InGaZnO$_{4}$ in non-crystalline form, reaction In-O + HF → In-F + H-O of one molecule with one In-O bond, at one representative 2.13 Å In–O bond, attacked In coordinated by 6 O, leaving O by 1 Ga and 2 In at 98° and 136° to that bond / r2SCAN+rVV10 (remark: this method missed its lab check on reaction energies; a learned potential made the glass; other bonds change too; the search is unsure in glasses with a metal; the molecule falls apart with no barrier; the attacked bond doesn't fully break) / ΔG$_{rxn}$ (25 °C, each gas at 1 bar): -0.21 eV / ΔG$_{rxn}$ (400 °C, each gas at 1 bar): 0.38 eV / ΔG$_{rxn}$ (900 °C, each gas at 1 bar): 1.13 eV
amorphous MgSiO3, reaction Si-O + HBr → Si-Br + H-O of one molecule with one Si-O bond, at one 1.62 Å bond picked as typical, with the attacked Si bonded to 4 O, and the leaving O to 1 Si and 2 Mg at angles of 100° and 141° to the bond / r2SCAN+rVV10 (remark: this method missed its lab check on reaction energies; a learned potential made the glass; other bonds change too; the search is unsure in glasses with a metal; the molecule falls apart with no barrier; the attacked bond doesn't fully break; includes a lasting rearrangement of the glass) / ΔG$_{rxn}$ (25 °C, each gas at 1 bar): 2.06 eV / ΔG$_{rxn}$ (400 °C, each gas at 1 bar): 2.65 eV / ΔG$_{rxn}$ (900 °C, each gas at 1 bar): 3.41 eV
Nb$_{2}$O$_{5}$ in non-crystalline form, reaction Nb-O + NH3 → Nb-NH2 + H-O of one molecule with one Nb-O bond, for one representative 2 Å Nb–O bond, attacked Nb coordinated by 6 O, leaving O by 2 Nb, Nb–O–Nb angle 148° / r2SCAN+rVV10 (remark: this method missed its lab check on reaction energies; a learned potential made the glass; other bonds change too; the search is unsure in glasses with a metal; the attacked bond doesn't fully break) / ΔG$_{rxn}$ (25 °C, each gas at 1 bar): 0.97 eV / ΔG$_{rxn}$ (400 °C, each gas at 1 bar): 1.64 eV / ΔG$_{rxn}$ (900 °C, each gas at 1 bar): 2.50 eV
hydrogenated amorphous silicon, with 10% H (modelled as H12Si108), reaction Si-Si + CH3OH → Si-OCH3 + H-Si of one molecule with one Si-Si bond, at one 2.29 Å bond picked as typical, with the attacked Si bonded to 2 H and 2 Si, and the leaving Si to 4 Si at angles of 101°, 103° and 132° to the bond / r2SCAN+rVV10 (remark: this method missed its lab check on reaction energies; a learned potential made the glass; other bonds change too; some cells of the glass have a lower form; the attacked bond doesn't fully break) / ΔG$_{rxn}$ (25 °C, each gas at 1 bar): 2.29 eV / ΔG$_{rxn}$ (400 °C, each gas at 1 bar): 3.01 eV / ΔG$_{rxn}$ (900 °C, each gas at 1 bar): 3.92 eV
MgAl$_{2}$O$_{4}$ in non-crystalline form, reaction Mg-O + HF → Mg-F + H-O of one molecule with one Mg-O bond, one 2.12 Å Mg–O bond selected for low product energy, attacked Mg with 5 O neighbours, leaving O with 1 Al and 3 Mg neighbours at 83°, 88° and 128° to the bond / r2SCAN+rVV10 (remark: this method missed its lab check on reaction energies; a learned potential made the glass; other bonds change too; the search is unsure in glasses with a metal; the molecule falls apart with no barrier; the attacked bond doesn't fully break; includes a lasting rearrangement of the glass) / ΔG$_{rxn}$ (25 °C, each gas at 1 bar): -1.38 eV / ΔG$_{rxn}$ (400 °C, each gas at 1 bar): -0.78 eV / ΔG$_{rxn}$ (900 °C, each gas at 1 bar): -0.01 eV
amorphous GeSe, reaction Ge-Se + NH3 → Ge-NH2 + H-Se of one molecule with one Ge-Se bond, at one 2.4 Å bond picked as typical, with the attacked Ge bonded to 2 Se and 2 Ge, and the leaving Se to 2 Ge at an angle of 94° to the bond / r2SCAN+rVV10 (remark: this method missed its lab check on reaction energies; a learned potential made the glass; other bonds change too) / ΔG$_{rxn}$ (25 °C, each gas at 1 bar): 1.66 eV / ΔG$_{rxn}$ (400 °C, each gas at 1 bar): 2.24 eV / ΔG$_{rxn}$ (900 °C, each gas at 1 bar): 2.96 eV
LaAlO$_{3}$ in non-crystalline form, reaction La-O + HCl → La-Cl + H-O of one molecule with one La-O bond, single 2.5 Å bond chosen for low E$_{TS}$, 6 O around the attacked La, 1 Al and 3 La around the leaving O, whose other bonds make 91°, 111° and 141° with this one / r2SCAN+rVV10 (remark: this method missed its lab check on reaction energies; a learned potential made the glass; other bonds change too; the search is unsure in glasses with a metal; the molecule falls apart with no barrier) / ΔG$_{rxn}$ (25 °C, each gas at 1 bar): -0.50 eV / ΔG$_{rxn}$ (400 °C, each gas at 1 bar): 0.11 eV / ΔG$_{rxn}$ (900 °C, each gas at 1 bar): 0.89 eV